DFT results

With hybrid DFT (HSE06), we obtain for Al at the Ge position (Al_Ge) in ordered CaGe0.5Si0.5N2 (I-4) a (0/-) charge transition level above the VBM of 0.65 eV and a (0/-) charge transition level below the CBM of 4.36 eV.
Calculations on Bi2Cu5B4O14(111) (P-1) (outermost layer O, subsurface Bi, from the bulk band edges) with hybrid DFT (HSE06) yield a valence band maximum below the vacuum level of 6.48 eV.